Calculations on Ir on Si's site in alpha-quartz SiO2 in P3221 (charge 0, spin 3/2, about C1 symmetry, nucleus: O with 1 Si at 1.61 Å and 1 Ir at 1.84 Å, 1.84 Å from the atom with the most spin) with DD-PBE0 on HSE06 geometries yield an isotropic ¹⁷O HFCC of -10.9 MHz, an anisotropic ¹⁷O hyperfine coupling constant b (A∥ = a + 2b) of 7.00 MHz, an eQV_zz/h at the ¹⁷O nucleus of -5.32 MHz and a net spin within the atom's Voronoi cell of 0.246 electrons.

With HSE06, we obtain for interstitial Mo in monoclinic HfO2 in P21/c (charge -1, spin 1/2, about C1 symmetry, nucleus: O with 4 Hf at 2.16 to 2.25 Å, 3.04 Å from the atom with the most spin) an isotropic ¹⁷O HFCC of -30.1 MHz, an anisotropic ¹⁷O hyperfine coupling constant b (A∥ = a + 2b) of -4.26 MHz, an eQV_zz/h at the ¹⁷O nucleus of -0.58 MHz, a quadrupolar asymmetry parameter ηQ of 0.06, a net spin within the atom's Voronoi cell of 0.043 electrons and a Ns↑ − Ns↓ in the atom's PAW sphere of 0.003 electrons.

Calculations on an Al vacancy defect (Vac_Al) in corundum (Al2O3) (charge -1, spin 1, about C1 symmetry, nucleus: O with 3 Al at 1.77 to 1.84 Å, 3.12 Å from the atom with the most spin) with PBEsol on HSE06 geometries yield an isotropic ¹⁷O HFCC of -7.16 MHz, an anisotropic ¹⁷O hyperfine coupling constant b (A∥ = a + 2b) of -11.1 MHz and a net spin within the atom's Voronoi cell of 0.145 electrons.